PbFCl-type neodymium oxychloride (001) covered by trigonal AgScSe2 (10-10) by r²SCAN+rVV10 with HSE06 band edges (remark: 4f levels left out) => valence band discontinuity ΔEv (positive if higher in AgScSe2) 2.53 eV, conduction band discontinuity ΔEc (positive if higher in AgScSe2) -2.06 eV
2D heterostructure germanium diiodide/hafnium nitride bromide by HSE06 with r²SCAN's spin-orbit shift => computed band gap of HfNBr 2.972 eV, computed band gap of GeI2 2.665 eV
β-Mo2N (001)/WC-type zirconium monotelluride (10-10) by r²SCAN+rVV10 => ideal work of separation (W_sep) 1.27 J m-2, shortest distance across the interface 2.77 angstrom, ΔΦ (Mo2N relative to ZrTe) -0.95 eV
CoSi on Si(110), with segregated Hf by r²SCAN => interfacial energy 1.04 J m-2